DFT results

We ran r²SCAN on scandium vanadate [Cmcm] and found that its net moment is 0.00 μB/atom.